We ran r²SCAN (VASP, relaxed, arrangements: 3, force limit: 0.015) on a single boron diffusion step following the Se–Si⁴⁺–O route around site 27 in model D of the Si(111)–SiO2 boundary (substitutional Se at one O position, 148° and 131° Si–O–Si angles) and found that its formation energy (reference: atom in c-Si) is 2.81 eV.

We ran HSE06 (CP2K, on a learned potential's structure) on C hopping along NH(for O)-Si⁴⁺-O at a Si(110)/SiO2 interface, model A (around 17: Si-O-Si 135° and 117°) at -3.5% strain and found that its formation energy (reference: atom in c-Si) is 3.48 eV.

We ran HSE06 (CP2K, on relaxed structures, arrangements: 3, spin orbit: False) on the model B (001) Si/SiO2 interface with Ga moving along Si³⁺-O-Si⁴⁺ (crossing site 17, Si-O-Si angle 145°) and found that its formation energy (reference: atom in c-Si) is 2.31 eV.

When Ge hopping along Si⁰-Si²⁺-O at a Si(110)/SiO2 interface, model D (entry 25: Si-Si 2.35 Å, Si-O-Si 134°) at -0.1% strain is calculated with hybrid DFT (HSE06), the formation energy (reference: atom in c-Si) is 3.82 eV.

When the O jump along the O–Si(4+)–O linkage around site 12 (∠Si–O–Si = 138° and 133°) in Si(001)–SiO2 interface model B strained by +2.0% is calculated with hybrid DFT (HSE06), the formation energy (reference: atom in c-Si) is 4.76 eV, the reaction energy of the hop is -0.470 eV and the migration energy barrier is 1.44 eV.

When Mg hopping along O-Sn(for Si⁴⁺)-O at a Si(110)/SiO2 interface, model A (around 20: Si-O-Si 139° and 135°) is calculated with hybrid DFT (HSE06), the formation energy (reference: atom in c-Si) is -5.70 eV.

When Si migration along the Si⁰–Si²⁺–O path at the Si(001)/SiO2 interface (model A, entry 23, Si–Si = 2.35 Å, ∠Si–O–Si = 139°) is calculated with PET-MAD (a learned potential), the formation energy (reference: atom in c-Si) is 4.56 eV.

We ran hybrid DFT (HSE06) on Sb hopping along Si⁰-Si²⁺-O at a Si(001)/SiO2 interface, model A (entry 28: Si-Si 2.35 Å, Si-O-Si 141°) and found that its formation energy (reference: atom in c-Si) is 4.49 eV.

When the B atom diffusing along Si(0)–Si(II)–O at the model B (001) Si–SiO2 interface (entry 34, 2.34 Å Si–Si bond, 145° Si–O–Si angle) is calculated with r²SCAN (VASP, on a learned potential's structure, repeats: 2x2x1), the formation energy (reference: atom in c-Si) is 1.78 eV.

When K hopping along Si²⁺-O-Si⁴⁺ at a Si(001)/SiO2 interface, model A (across 15: Si-O-Si 142°) is calculated with hybrid DFT (HSE06), the formation energy (reference: atom in c-Si) is -6.47 eV.

When P migration along Si⁴⁺-O-Si⁴⁺ in amorphous SiO2 (model A, across site 28, Si-O-Si angle 140°) is calculated with hybrid DFT (HSE06), the formation energy (reference: atom in c-Si) is 3.76 eV, the reaction energy of the hop is 0.240 eV and the migration energy barrier is 1.01 eV.

When Se hopping along Ge(for Si⁰)-Si¹⁺-O at a Si(110)/SiO2 interface, model C (entry 45: Si-Si 2.39 Å, Si-O-Si 141°) is calculated with HSE06 (VASP, on a learned potential's structure, mesh: 2), the formation energy (reference: atom in c-Si) is 0.11 eV.